C15H10KNO5 (space group P21, #4) by r²SCAN+rVV10 shifted to the HSE06 gap => refractive index at 589 nm (along b) 1.58, refractive index at 589 nm (at 50° from c) 2.08, refractive index at 589 nm (at 40° from a) 2.13